First-principles data

Crystal, Case, Method, Remark, Result
the gas-phase oxidative addition Ru(dmbd)(CO)2 + HCl → RuH(dmbd)Cl(CO)2, "dmbd: 2,3-dimethylbutadiene", PW6B95-D3(BJ)//ωB97X-D3(BJ), "the same calculation in ωB97M-V missed its lab check on transition metals' reaction enthalpies; a species has a lower, rearranged form; the path may end in a higher isomer of the product", reaction enthalpy ΔHr (298 K) -96.8 kJ/mol
the gas-phase reaction Zn(N(CH3)2)(C2H5) → Zn(C2H5) + N(CH3)2, -, RPBE//PBE0-D3(BJ), not checked against measurements, "heat of reaction, ΔH, at 298 K 231.4 kJ/mol"